Calculated properties

Crystal, Case, Method, Remark, Result
amorphous In-Ga-Zn-O (In:Ga:Zn = 5:1:3), "O atom (bonded to 3 In and 1 Zn; 2.75 Å from the defect) (the lower in coupling of 2 such) at an O vacancy holding one H (charge -1; as H on metal; the missing O was bonded to 2 In, 1 Ga and 1 Zn; nearest metals In at 1.8 Å, In at 1.9 Å, In at 2.7 Å, In at 3.3 Å and Ga at 3.6 Å)", HSE06 on r²SCAN geometries, "such values missed their lab check; a learned potential made the glass; it may ionize in a larger cell; metals trap two of the electrons, and in HSE06 such forms are almost never as stable as charge +1", ¹⁷O C_Q 0.86 MHz
underdense amorphous InGaZnO₄ of density 5.53 g/cm³, "O atom (neighbours Ga at 1.82 Å (which has 4 O), Zn at 1.94 Å (4 O), Zn at 2.00 Å (4 O), Zn at 2.27 Å (4 O); 2.47 Å from the defect) at interstitial H (charge 0; as H on metal; nearest metals Zn at 1.8 Å, Zn at 1.8 Å, Zn at 2.5 Å, Zn at 2.6 Å and Ga at 2.8 Å)", r²SCAN, a learned potential made the glass; the structure isn't a minimum in HSE06; this form is never the stable one in HSE06, isotropic component of the ¹⁷O hyperfine tensor -28.0 MHz; ¹⁷O hyperfine coupling A_xx (smallest-magnitude principal value) -8.9 MHz; ¹⁷O HFC tensor principal value of intermediate magnitude -9.0 MHz; largest-magnitude ¹⁷O A-tensor principal component -66.0 MHz
In-doped wurtzite Al₀.₇₅Sc₀.₂₅N with In on 4.17% of cation sites, "stress-free, one quasi-random Al34Sc12In2N48 cell, uniform polarization reversal through the layered hexagonal structure", r²SCAN+rVV10, this method missed its lab check; real films switch at far lower fields, "homogeneous-switching coercive field from the path's steepest slope, forward 19.6 MV/cm; intrinsic E_c from the steepest slope of the path (backward) 18.5 MV/cm"
clean Ru(0001), "H2 adsorbed on a full inhibitor layer of ethanethiol (bound by EtSH → C2H5S* + ½ H2; 6.3 per nm²), 1.57 nm² cell", optB88-vdW//r²SCAN+rVV10, r2SCAN+rVV10 missed its lab check on layers' densities and losses, "molecular E_ads, negative for exothermic adsorption -0.07 eV"